Computed values

r2SCAN+rVV10 run on AlB2N3 in R32, at 0.5 GPa finished: CBM effective mass = 0.66 m₀
DFT-PBEsol run on CrTaS4 in Cmmm, -1.5% uniaxial strain along [010] finished: electronic density of states near the Fermi level (within about 0.2 eV) = 0.418 states/eV per atom, DOS spin polarization near EF = 34.70 %, maximum spin magnetic moment on a single atom = 2.376 μ_B, strain energy Es = 2.665 meV/atom, uniaxial stress σ (positive in tension) = -3.022 GPa